Formula & Symmetry & Case & Theory & Cell volume per atom [Å³/atom] \\
\hline
Sr$_2$Sc$_2$O$_5$ & P4/mmm, tetragonal & ε_[100] = -2%, uniaxial & SevenNet-0 (machine-learned potential) & 14.8 \\
CaSbTe$_2$F & P4/nmm, tetragonal & - & PET-MAD-S 1.6+D3(BJ) (machine-learned potential) & 26.5 \\